First-principles data

Task: estimate the r²SCAN result for MgHfNbC in P2/c (2 + 2 superlattice).
Answer: formation energy -0.46 eV/atom

Task: estimate the HSE06+D3(BJ) result for LiTlBr2Cl2 in P21/m (2 + 2 superlattice).
Answer: formation energy -1.18 eV/atom

Q: What does PET-OMat-S (machine-learned potential) give for monoclinic BaSrCoGe in Pm (1 + 1 superlattice)?
A: The formation energy is -0.22 eV/atom.

Q: What does PET-MAD-S 1.6 (machine-learned potential) give for triclinic Zn<sub>2</sub>Sn<sub>2</sub>Ge<sub>2</sub>P<sub>2</sub>BiAs in P1 (1 + 1 superlattice)?
A: The formation energy is 0.02 eV/atom.

Q: What does SOGGA give for tetragonal Zr<sub>4</sub>CoRh in P4/nmm (2 + 2 superlattice) (remark: doubtful: it includes the strain energy of another functional's geometry)?
A: The formation energy is -0.34 eV/atom.

Q: What does GGA-PBEsol give for tetragonal Mn<sub>2</sub>Fe<sub>4</sub>SiGe in P4/mmm (1 + 1 superlattice)?
A: The formation energy is -0.22 eV/atom.

Q: What does LDA give for antiperovskite Sr3SnO in Pm-3m (remark: doubtful: it includes the strain energy of another functional's geometry)?
A: The formation energy is -1.69 eV/atom.

Task: estimate the HSE result for tetragonal CaIrPtGe<sub>2</sub> in P4/nmm.
Answer: formation energy -0.84 eV/atom

Task: estimate the mBEEF result for orthorhombic Zr<sub>8</sub>Rh<sub>2</sub>CuAg in Pmmm (1 + 1 superlattice) (remark: doubtful: it includes the strain energy of another functional's geometry).
Answer: formation energy -0.39 eV/atom

Task: estimate the r²SCAN result for monoclinic Ga<sub>4</sub>P<sub>2</sub>SbAs in Cm (1 + 1 superlattice).
Answer: formation energy -0.36 eV/atom

Task: estimate the PET-OMAD-S (machine-learned potential) result for rhombohedral HgCdSTe in R3m.
Answer: formation energy -0.27 eV/atom

Task: estimate the BEEF-vdW result for orthorhombic Ba<sub>2</sub>Ga<sub>6</sub>SiGe in Amm2 (1 + 1 superlattice) (remark: doubtful: it includes the strain energy of another functional's geometry).
Answer: formation energy -0.38 eV/atom